Computed values

Crystal & Symmetry & System & Method & Remark & Result \\
\hline
rhombohedral Ni2Ag3 & R-3m, #166 & - & r2SCAN & doubtful & largest atomic spin magnetic moment 0.738 Bohr magnetons \\
CsGaS2-mC16 & C2/c, #15 & - & optB86b-vdW & - & theoretical band gap 3.13 eV \\
monoclinic Ga3AlN3Sb & Cm, #8 & (001) biaxial strain, ε = +2.4% & r2SCAN & - & mean atomic volume 14.8 Å³ per atom \\
tetragonal CdPbS2 & P4/mmm, #123 & - & SCAN+rVV10 & - & mean atomic volume 23.1 Å³ per atom \\